formula & system & functional & remark & harmonic wavenumber [cm-1] \\
\hline
OH-terminated α-cristobalite SiO$_2$(101) with 4.9 single Si-OH groups per nm² & loss peak (mostly the O-H stretch of hydrogen-bonded OH bonded to Si) in the infrared difference spectrum (after less before, reacting groups only, field normal to the surface, 20 cm-1 line width) of the step Hf-O-H* + SiMe3(NMe2) → Hf-O-SiMe3* + HNMe2 (earlier: HfCl4 binds at O-H and loses Cl as HCl, then H2O replaces the grafted group's Cl with OH, releasing HCl (three times)), slab model with a cell area of 1.6 nm² & r2SCAN+rVV10 & such values missed their lab check in r2SCAN+rVV10; the product may have lower forms & 3333 \\